| Formula | System | Functional | Minimum Cl-Ir distance from the solute [Å] | Bader charge of the chlorine solute [e] | V_Voronoi of the Cl solute [Å3] |
|---|---|---|---|---|---|
| Cl segregated at the Σ5 (210)[001] symmetric tilt grain boundary in fcc Ir | optimal segregation site, A = 0.83 nm² per solute atom | r2SCAN meta-GGA | 2.41 | -0.35 | 17.8 |